Computed values

trigonal InSb2Se3 (space group P-3m1) by r2SCAN+rVV10 => bulk modulus 32 GPa
MgTi4N5 (space group C2/m) by DFT (r2SCAN) => bulk modulus 266 GPa
HfNi2B2 (space group I4/mmm) by DFT (r2SCAN) => bulk modulus 254 GPa
V7Co (space group Im-3m) by DFT (r2SCAN) => bulk modulus 181 GPa
orthorhombic CoRu3 (space group Cmmm) by DFT (r2SCAN) => bulk modulus 277 GPa
Mn2Co3Al (space group Cmmm) by DFT (r2SCAN) => bulk modulus 197 GPa
trigonal TcFe5 (space group P-3m1) by DFT (r2SCAN) => bulk modulus 188 GPa
orthorhombic MgSn2Bi2 (space group Cmc2_1) by DFT (r2SCAN) => bulk modulus 31 GPa
Pd5Se8 (space group F-43m) by r2SCAN+rVV10 => bulk modulus 65 GPa
YScSiO5 (space group C2/c) by DFT (r2SCAN) => bulk modulus 124 GPa
monoclinic Ti2O3 (space group C2/c) by r2SCAN+U => bulk modulus 180 GPa; vs lab value: Ti2O3 (R-3c): bulk modulus 208 GPa
SrAgP (space group P63/mmc) by DFT (r2SCAN) => bulk modulus 62 GPa
monoclinic CsNaAg2Te2 (space group C2/m) by r2SCAN+rVV10 => bulk modulus 23 GPa
rhombohedral Y2GeCl2 (space group R-3m) by r2SCAN+D4 => bulk modulus 27 GPa
hexagonal Mn10Ge3Si3 (space group P-62m) by DFT (r2SCAN) => bulk modulus 129 GPa
rhombohedral Al2CS (space group R-3m) by DFT (r2SCAN) => bulk modulus 43 GPa